Simulation summary

| Compound | Symmetry | Case | Theory | Remark | Result |
|---|---|---|---|---|---|
| Li8N2Te | #109 | bismuth atom occupying a tellurium lattice site, substituted fraction x = 1/4 | DD-r²SCANH | doubtful | net magnetic moment of the simulation cell (spin only) 1 Bohr magnetons |
| Sr2CoZnO2Se2 | #8 | fluorine atom occupying an oxygen lattice site (next to 1 Zn), substituted fraction x = 1/8 | r²SCAN+rVV10 | - | substitutional energy -0.47 eV |
| PbGe3O8 | #3 | - | DFT-PBEsol | - | polycrystalline transverse sound velocity 3.414 km s⁻¹; elastic Debye temperature θ_D 522.6 K |
| In2SbSe | #123 | (1 1 0) face, slab thickness = 11.9 Å | DFT-PBEsol | - | WF 4.39 eV |